Simulation summary

Within DFT-r2SCAN, Ba3CeRe2N8 [#164] is found to have a volume per atom of 18 Å³/atom.